Within transition-state theory on HSE06-D3(BJ)//r²SCAN+rVV10 (no better than guessing on published processes), the initial uptake of tricarbonyl(trimethylenemethane)ruthenium after the inhibitor butanal (100 Pa; a layer with a one-molecule gap in each cell wherever it stays) on amorphous Si3N4 with 4.3 NH2 and 4.3 NH per nm² versus amorphous SiO2 with 4.1 OH per nm² (precursor at 10 Pa) (remark: r2SCAN+rVV10 missed its lab check on sticking probabilities; first steps on ideal surfaces, not a film's selectivity; one patch of a glass that a learned potential made; the limits are for a further step that takes 1 s or no time; the reference surface relaxed to a lower form; the slab has a lower form; this approach missed its lab check on selectivity) is found to have a lower bound of log10 of the Si3N4-to-SiO2 uptake-rate ratio at 150 °C of -5.6, a lower bound of log10 of the Si3N4-to-SiO2 uptake-rate ratio at 250 °C of -6.3, a lower bound of log10 of the Si3N4-to-SiO2 uptake-rate ratio at 350 °C of -5.0, an upper limit of log10 of the uptake rate on Si3N4 over that on SiO2 at 150 °C of -2.3, an upper limit of log10 of the uptake rate on Si3N4 over that on SiO2 at 250 °C of 0.5 and an upper limit of log10 of the uptake rate on Si3N4 over that on SiO2 at 350 °C of 2.7.